DFT results

Ba3Ga2Al3 (P63/mmc), (10-11) surface, ending in half a plane of Ba over Ba and Al by r2SCAN meta-GGA -> surface energy 0.73 J/m2
orthorhombic Mg2NiO3(0 1 0) slab (Immm), outermost layer Mg2NiO3, subsurface Mg2NiO3 by r²SCAN+U -> surface energy 1.12 J/m2
hexagonal HgSnSr(10-10) slab (P63mc), outermost layer half a plane of Sr, subsurface HgSn by r2SCAN meta-GGA -> surface energy 0.84 J/m2
monoclinic copper(II) fluoride(1 1 0) slab (P21/c), outermost layer half a plane of F, subsurface half a plane of Cu, half a plane of F and Cu by r2SCAN meta-GGA -> surface energy 0.49 J/m2
wurtzite aluminum antimonide(21-30) slab (P63mc), outermost layer AlSb, subsurface AlSb by r²SCAN+rVV10 -> surface energy 0.70 J/m2
tetragonal Hf4N5Zr(1 0 0) slab (I4/m), outermost layer half a plane of ZrN, subsurface HfN by r2SCAN meta-GGA -> surface energy 2.11 J/m2
rhombohedral AlCOSc(0001) slab (R-3m), outermost layer half a plane of Sc, subsurface O by r2SCAN meta-GGA -> surface energy 2.67 J/m2
orthorhombic Ni3PdSi4(1 2 0) slab (Pmm2), outermost layer Ni3PdSi4, subsurface Ni3PdSi4 by r2SCAN meta-GGA -> surface energy 0.91 J/m2
monoclinic LuO9Ta3(1 0 -1) slab (P21/m), outermost layer 2 O, subsurface Lu and O by r2SCAN meta-GGA -> surface energy 1.24 J/m2
hexagonal Ga2Mg(10-12) slab (P63/mmc), outermost layer Ga, subsurface Ga and 2 Mg by r2SCAN meta-GGA -> surface energy 0.83 J/m2
triclinic N9ScTi9(0 0 1) slab (P-1), outermost layer half a plane of N, subsurface 2 Ti by r2SCAN meta-GGA -> surface energy 2.44 J/m2
tetragonal Au2Si2Tb(0 0 1) slab (I4/mmm), outermost layer half a plane of Au, subsurface Si by r2SCAN meta-GGA -> surface energy 1.05 J/m2
monoclinic Ge3Mg2O8(1 0 0) slab (C2/m), outermost layer Mg, subsurface 4 O by r2SCAN meta-GGA -> surface energy 0.94 J/m2
tetragonal La2NiO4(0 0 1) slab (P42/ncm), outermost layer 2 O, subsurface 2 La by r²SCAN+U -> surface energy 1.15 J/m2
Ba2AgMoO6 (C2/m), (001) surface, ending in half a plane of Ag over O by r2SCAN meta-GGA -> surface energy 0.69 J/m2
tetragonal AlBi2In(0 0 1) slab (I-42d), outermost layer half a plane of Bi, subsurface InAl by r²SCAN+rVV10 -> surface energy 0.69 J/m2
tetragonal FePt2Zn(1 0 0) slab (P4/mmm), outermost layer half a plane of Pt, subsurface FeZn by r2SCAN meta-GGA -> surface energy 1.99 J/m2
monoclinic S4SeSr5(3 1 -2) slab (C2/m), outermost layer S4SeSr5, subsurface S4SeSr5 by r²SCAN+rVV10 -> surface energy 0.55 J/m2
tetragonal Si2TeZr5(0 0 1) slab (I4/mcm), outermost layer half a plane of Te, subsurface 2 Zr by r2SCAN meta-GGA -> surface energy 1.29 J/m2
SrRh2As2 (I4/mmm), (001) surface, ending in half a plane of Sr over As by r2SCAN meta-GGA -> surface energy 0.67 J/m2
orthorhombic InO3Rh(1 0 0) slab (Pnma), outermost layer 2 O, subsurface InO by r2SCAN meta-GGA -> surface energy 1.72 J/m2
In (Fm-3m), (100) surface, ending in In over In by r2SCAN meta-GGA -> surface energy 0.38 J/m2; vs lab value: In (I4/mmm): mean surface energy 0.674 J/m² (high temperature, near melting point)
tetragonal Al6LaRh(0 0 1) slab (P4/mmm), outermost layer half a plane of La, subsurface Al by r2SCAN meta-GGA -> surface energy 1.36 J/m2
cubic PdSiSr(1 0 0) slab (P213), outermost layer Pd, subsurface Sr by r2SCAN meta-GGA -> surface energy 1.14 J/m2
monoclinic CeCsF5(1 0 -1) slab (P21/c), outermost layer 3 F, subsurface 2 F, F, CsCeF3, Cs2Ce2F2, CsCeF3, F, 2 F and 2 F by r2SCAN meta-GGA -> surface energy 0.29 J/m2
orthorhombic dysprosium aluminate(0 0 1) slab, outermost layer 2 O, subsurface O by r2SCAN meta-GGA -> surface energy 1.88 J/m2
tetragonal Au3In4La(0 0 1) slab (P4/mmm), outermost layer half a plane of Au, subsurface 2 In by r2SCAN meta-GGA -> surface energy 1.04 J/m2
tetragonal DyNi2P2(1 0 1) slab (I4/mmm), outermost layer P, subsurface Ni by r2SCAN meta-GGA -> surface energy 1.50 J/m2
cubic F6SnSr(1 0 0) slab (Fm-3m), outermost layer F, subsurface SrSnF4 by r2SCAN meta-GGA -> surface energy 0.31 J/m2
tetragonal Mg5S4Se(1 1 2) slab (I4/mmm), outermost layer half a plane of MgSe, subsurface MgS by r2SCAN meta-GGA -> surface energy 0.54 J/m2
black zinc diphosphide(0 0 1) slab, outermost layer P, subsurface P and ZnP by r2SCAN meta-GGA -> surface energy 0.82 J/m2
monoclinic NdO6SbSr2(0 1 0) slab (P21/c), outermost layer O, subsurface O and SrO by r2SCAN meta-GGA -> surface energy 1.22 J/m2